HSE gives tetragonal Ir4Ru [#87] a calculated band-gap energy of 0.00 eV.